crystal & system & functional & remark & result \\
\hline
periodic anatase TiO$_{2}$/SnO$_{2}$ (001) heterostructure & 2 and 2 cation planes in turn, stress-free, space group Pmma, the ideal anatase cell's axes a ≤ b & PBEsol on r²SCAN+rVV10 geometries & not checked against measurements & mean Born effective charge of Sn along a 3.98 e; mean Born effective charge of Sn along b 4.14 e; mean Born effective charge of Sn along c 4.91 e; mean Born effective charge of Ti along a 6.62 e; mean Born effective charge of Ti along b 6.09 e; mean Born effective charge of Ti along c 4.80 e \\
perovskite-phase BaTiO$_{3}$ with Sn occupying 1 of the Ti sites in 8 formula units & space group R3m, zero stress, pseudocubic axes with a ≤ b ≤ c & PBEsol on r²SCAN+rVV10 geometries & not checked against measurements & mean Born effective charge of Sn along a 5.21 e; mean Born effective charge of Sn along b 5.21 e; mean Born effective charge of Sn along c 5.21 e; mean Born effective charge of O along a -2.91 e; mean Born effective charge of O along b -2.91 e; mean Born effective charge of O along c -2.91 e \\